Simulation summary

With DFT (r2SCAN), we obtain for Y2Pd2Al [C2/c] a density of 6.65 g/cm³, an energy above competing phases of 24 meV/atom, a cohesive energy of 4.90 eV/atom and a states at Fermi level of 0.59 per eV per atom.

With vdW-DF-cx, we obtain for ordered GaSe0.5S0.5 [P3m1, no. 156] a density of 3.89 g/cm³ and an energy above competing phases of 187 meV/atom.

Calculations on Al2CS [R-3m] with DFT (r2SCAN) yield a density of 2.57 g/cm³, an energy above competing phases of -21 meV/atom and a cohesive energy of 5.16 eV/atom.

With r2SCAN+rVV10, we obtain for FeCo3Ge [Cmcm, no. 63] a density of 8.96 g/cm³, an energy above competing phases of 37 meV/atom, a cohesive energy of 4.93 eV/atom and a states at Fermi level of 0.52 per eV per atom.

With r2SCAN+rVV10, we obtain for Ag3Pb2Cl7 [Cm] a density of 5.70 g/cm³, an energy above competing phases of 11 meV/atom and a cohesive energy of 3.13 eV/atom.

With DFT (r2SCAN), we obtain for Zr2Zn3Al [R-3m, no. 166] a density of 6.68 g/cm³, an energy above competing phases of 1 meV/atom, a cohesive energy of 3.68 eV/atom and a states at Fermi level of 0.43 per eV per atom.

With DFT (r2SCAN), we obtain for Ba3In [Pnma, no. 62] a density of 4.12 g/cm³, a cohesive energy of 2.44 eV/atom and a states at Fermi level of 0.37 per eV per atom.

With DFT (r2SCAN), we obtain for Tb2AlGe3 [Pnma] a density of 7.37 g/cm³, an energy above competing phases of 3 meV/atom and a states at Fermi level of 0.36 per eV per atom.

With DFT (r2SCAN), we obtain for CuMg2CoN2 [Pmmm, no. 47] a density of 4.48 g/cm³, an energy above competing phases of 188 meV/atom, a cohesive energy of 3.93 eV/atom and a states at Fermi level of 0.06 per eV per atom.

With r2SCAN+U, we obtain for CuCrF6 [R-3, no. 148] a density of 4.31 g/cm³ and an energy above competing phases of -18 meV/atom.

Calculations on ScHf2Sb [Cmcm] with DFT (r2SCAN) yield a density of 9.76 g/cm³, a cohesive energy of 5.19 eV/atom and a states at Fermi level of 0.537 per eV per atom.

With r2SCAN+rVV10, we obtain for ordered CdTe0.8Se0.2 [P3m1, no. 156] a density of 5.74 g/cm³, an energy above competing phases of 14 meV/atom and a cohesive energy of 2.48 eV/atom.